Computed values

[r²SCAN] monoclinic Cs2I4Mg (P2_1/m): elastic-constant Debye temperature T_D = 85.94 K
[HSE] Ag2S (Cmcm) (remark: doubtful: it relaxed to a cell whose proportions differ from the given one's by over 8%): elastic-constant Debye temperature T_D = 139.9 K; vs expt.: Ag2S (α, monoclinic, P21/c): Debye temperature 70 K
[r²SCAN] monoclinic Ag2In2S3Te (C2): elastic-constant Debye temperature T_D = 188.6 K
[r²SCAN] orthorhombic Al6Cu5Ru (Cmmm): elastic-constant Debye temperature T_D = 463.9 K
[r²SCAN] In4AlP3Sb2 (Imm2), on the lattice of In4AlAs3Sb2: elastic-constant Debye temperature T_D = 268.8 K
[r²SCAN] orthorhombic GeSiY (Cmcm): elastic-constant Debye temperature T_D = 391.0 K
[r²SCAN] rock-salt strontium oxide (Fm-3m): elastic-constant Debye temperature T_D = 442.9 K; vs expt.: Debye temperature 437.8 K (rock salt, 298 K, from elastic constants, Hill average of single-crystal elastic constants, ultrasonic pulse)
[GGA-PBEsol] Sc2TeSe (P4/mmm): elastic-constant Debye temperature T_D = 295.6 K